Computed values

crystal	symmetry	system	functional	remark	result
a 6-atom Ru cluster on Si(111), with one CH3 on each top Si atom	-	lowest form found, unreacted with the surface	DFT-PBEsol	the same calculation in r2SCAN+rVV10 missed its lab check; may include a change of the surface itself; an atom lies within the surface; the lowest form lies wholly beneath the top layer; the flat form isn't level	energy per atom relative to the bulk metal 0.23 eV; binding energy per atom against free atoms (positive if bound) 7.54 eV; energy to split into adsorbed clusters of 4 and 2 atoms 2.70 eV; energy to split into adsorbed clusters of 3 and 3 atoms 3.26 eV
otherwise clean α phase of the c(4×4) reconstruction of GaAs(001)	-	reaction H2(g) + CH3* → H* + CH4(g) (exchange with a surface group; the molecule's H atom bonds to the surface group's C atom, and the rest of the molecule stays on the surface) at a surface Ga atom, a neighbouring As bears H, the dimer is the middle one of its block, 1.28 nm² cell	RPBE//r2SCAN+rVV10	not checked against measurements	adsorption energy before reaction (negative if bound) 0.04 eV; reaction energy (from the separated reactants to the separated products) 0.39 eV; reaction energy (from the separated reactants to the separated products, at the best site found) -0.42 eV; reaction energy (from the separated reactants to the adsorbed products, before desorption) 0.47 eV
zinc blende GaP	F$\bar{4}$3m, #216	$\mathrm{Pt_{Ga}}$, net spin 1 μB at charge 0 and 0 μB at charge -1	DFT-HSE06	the spin is unsure; a lower electronic state was found; such energies were too low in their lab check	vertical emission energy if radiative (electron capture at charge 0) 1.17 eV; vertical photoionization energy (electron release from charge -1) 1.58 eV; vertical emission energy if radiative (hole capture at charge -1) 0.68 eV; vertical photoionization energy (hole release from charge 0) 1.09 eV
H interstitial near the amorphous ZrO$_2$/amorphous Al$_2$O$_3$ interface	-	0.3 Å into the amorphous Al2O3 from interface 2, bonded to 1 O at charge +1, bonded to 2 Zr at charge -1, Fermi level at the VBM of amorphous ZrO2, against H2 molecules	DFT-HSE06	one site in one model; not checked against measurements	formation energy (charge -1) 4.16 eV
*Ni(PF$_3$)$_3$ → *Ni(PF$_3$)$_2$ + *PF$_3$ on the Al-terminated (100) facet of NiAl	-	-	harmonic transition-state theory on r2SCAN+rVV10//rev-vdW-DF2	the same calculation in rev-vdW-DF2 missed its lab check on barriers; only an estimate, as no saddle converged	log10 of the forward rate constant in s⁻¹ (200 °C) 4.3; log10 of the forward rate constant in s⁻¹ (300 °C) 6.0; log10 of the forward rate constant in s⁻¹ (400 °C) 7.2; log10 of the backward rate constant in s⁻¹ (300 °C, per site at unit coverages) -15.3
one N$_2$ molecule on free-standing pristine monolayer InSe	-	in its physisorption well	r2SCAN+rVV10	-	net spin moment 0.00 μB
bare (110) surface of RuAl	-	ordered monolayer of the thiol C12H10S (R-SH → RS* + ½ H2, R = biphenyl-4-yl), 3.19 molecules per nm², 2 per cell	rev-vdW-DF2	this kind of calculation missed its lab check; r2SCAN+rVV10's magnetism here may be an artefact; a ring has leant over, and binds through its carbons	monolayer thickness (from the uncoated surface's top atom to the molecules', not counting H) 7.5 Å
cubic Sc2O3	Ia-3	Se on O's site, in the growth that favours it most, with chemical potentials relative to the elements of 0 eV for Se and -3.15 eV for O	r2SCAN with HSE06 band edges	not checked against measurements	formation energy with Fermi level at valence band top (charge +3) -2.07 eV; formation energy with Fermi level at valence band top (charge +2) -1.14 eV; formation energy with Fermi level at valence band top (charge 0) 3.09 eV; formation energy with Fermi level at valence band top (charge -2) 13.70 eV; formation energy with Fermi level in mid gap 3.09 eV
amorphous Ga2O3	-	Ga atom (bonded to 5 O; 2.29 Å from the defect) at an O vacancy (charge 0; the missing O was bonded to 4 Ga; nearest metals Ga at 2.0 Å, Ga at 2.1 Å, Ga at 2.3 Å, Ga at 2.3 Å and Ga at 3.1 Å)	DFT-r2SCAN	such values missed their lab check; a learned potential made the glass	quadrupole coupling C_Q of ⁷¹Ga -19.4 MHz; field-gradient asymmetry η 0.25
regular As–As bond carrying 2 additional F atoms, near the Al$_2$O$_3$/As-terminated In$_{0.5}$Ga$_{0.5}$As(001) interface	-	1.2 Å into the In0.5Ga0.5As from interface 2, the lower As-terminated (001) face of In0.5Ga0.5As against Al2O3	DFT-HSE06	one site in one model; a lower state of another sort isn't counted; includes a wider rearrangement of the stack; not checked against measurements	binding energy (positive if bound) relative to 2 free F atoms (charge 0 before and after) 8.76 eV; binding energy (positive if bound) relative to 2 free F atoms (Fermi level at the VBM of In0.5Ga0.5As) 8.76 eV
Mn₁ on 1.5% biaxially strained (tensile) monolayer MoS$_2$	-	-	DFT-PBEsol	the same calculation in r2SCAN+rVV10 missed its lab check on metal adatoms; functionals disagree on its spin	adsorption energy from the free atom (negative if bound) -1.807 eV
SiO$_2$(101) surface (α-cristobalite) bearing 4.9 OH/nm² as single silanols	-	reaction O-VO(OiPr)2* → O-VO(OH)(OiPr)* + MeCH=CH2 (alkene elimination; following O-H* + VO(OiPr)3 → O-VO(OiPr)2* + iPrOH; the grafted V is bonded to one O of the surface), 1.63 nm² cell	transition-state theory on HSE06-D3(BJ)//r2SCAN+rVV10	not checked against measurements	log10 of the rate constant of crossing the barrier in s⁻¹ (100 °C) -10.5; log10 of the rate constant of crossing the barrier in s⁻¹ (200 °C) -5.4; log10 of the rate constant of crossing the barrier in s⁻¹ (300 °C) -2.0; log10 of the rate constant of crossing the barrier in s⁻¹ (400 °C) 0.3